DFT results

1. Ag4Al7 intermetallic [C2/m]: SevenNet-l3i5 (machine-learned potential) lowest q = 0 optical phonon frequency ν_opt (minus sign if imaginary) 47.54 1/cm
2. CaIrIn2 [Cmcm]: PET-MAD-S 1.6 (machine-learned potential) lowest q = 0 optical phonon frequency ν_opt (minus sign if imaginary) 79.17 1/cm
3. S2Sb2Te [R-3m]: PBEsol+D3 (remark: doubtful: it relaxed to a cell whose proportions differ from the given one's by over 8%) lowest q = 0 optical phonon frequency ν_opt (minus sign if imaginary) 68.37 1/cm
4. PtPd2Te3Se3 [P3m1]: PET-OMat-S (machine-learned potential) lowest q = 0 optical phonon frequency ν_opt (minus sign if imaginary) 25.68 1/cm
5. Pt5NiCu6 [Immm]: PET-OMat-S (machine-learned potential) lowest q = 0 optical phonon frequency ν_opt (minus sign if imaginary) 72.66 1/cm
6. CN4Y5 [R-3m]: DFT (PBEsol) lowest q = 0 optical phonon frequency ν_opt (minus sign if imaginary) 90.12 1/cm
7. MnFeAl2 [Fm-3m]: optPBE-vdW lowest q = 0 optical phonon frequency ν_opt (minus sign if imaginary) 201.6 1/cm
8. AuAg2Sn4 intermetallic [C2/m]: SevenNet-0 (machine-learned potential) (remark: doubtful: it relaxed to a cell whose proportions differ from the given one's by over 8%) lowest q = 0 optical phonon frequency ν_opt (minus sign if imaginary) 24.92 1/cm
9. FeIr2Rh [Pmm2]: MACE-MPA-0 (machine-learned potential) (remark: not the ground state) lowest q = 0 optical phonon frequency ν_opt (minus sign if imaginary) 117.4 1/cm
10. Cs2TaBr6 (cesium tantalum bromide) [P-3m1]: PET-OMat-S (machine-learned potential) lowest q = 0 optical phonon frequency ν_opt (minus sign if imaginary) 28.69 1/cm
11. SrAu2ZnSn intermetallic [I-4m2]: PET-OMAD-S (machine-learned potential) lowest q = 0 optical phonon frequency ν_opt (minus sign if imaginary) 50.71 1/cm
12. CdPb2SeTe2 [C2/m]: PET-OMat-S (machine-learned potential) lowest q = 0 optical phonon frequency ν_opt (minus sign if imaginary) -35.99 1/cm
13. HfTiV2O8 [Cmmm]: DFT (PBEsol) lowest q = 0 optical phonon frequency ν_opt (minus sign if imaginary) 73.08 1/cm
14. MgPtPd4 intermetallic [Cmmm]: DFT (PBEsol) lowest q = 0 optical phonon frequency ν_opt (minus sign if imaginary) 115.0 1/cm
15. CaPt2AlSi (calcium platinum aluminum silicide) [P4/nmm]: PET-OMat-S (machine-learned potential) lowest q = 0 optical phonon frequency ν_opt (minus sign if imaginary) 54.52 1/cm
16. FeCo6Ni5 intermetallic [Immm]: PET-OMat-S (machine-learned potential) lowest q = 0 optical phonon frequency ν_opt (minus sign if imaginary) 131.8 1/cm
17. Zr3Fe2Rh intermetallic [P4/mmm]: SevenNet-l3i5 (machine-learned potential) lowest q = 0 optical phonon frequency ν_opt (minus sign if imaginary) 50.19 1/cm
18. Rh2Ga5 intermetallic [C2/c]: DFT (PBEsol) lowest q = 0 optical phonon frequency ν_opt (minus sign if imaginary) 59.79 1/cm
19. GdScO3 [P21/m]: r2SCAN meta-GGA lowest q = 0 optical phonon frequency ν_opt (minus sign if imaginary) 107.7 1/cm
20. VMoSi (vanadium molybdenum silicide) [P-62m]: PET-OMat-S (machine-learned potential) lowest q = 0 optical phonon frequency ν_opt (minus sign if imaginary) 88.24 1/cm
21. Mg2ScZn intermetallic [P4mm]: DFT (PBEsol) lowest q = 0 optical phonon frequency ν_opt (minus sign if imaginary) 137.1 1/cm
22. BaCoNiP2 [I-4m2]: DFT (PBEsol) lowest q = 0 optical phonon frequency ν_opt (minus sign if imaginary) 100.7 1/cm
23. Cd2HgSe2Te [Imm2]: Stillinger-Weber (force field) lowest q = 0 optical phonon frequency ν_opt (minus sign if imaginary) 58.60 1/cm
24. Ru4FeIr4 intermetallic [I4/mmm]: PET-OMat-S (machine-learned potential) lowest q = 0 optical phonon frequency ν_opt (minus sign if imaginary) 111.2 1/cm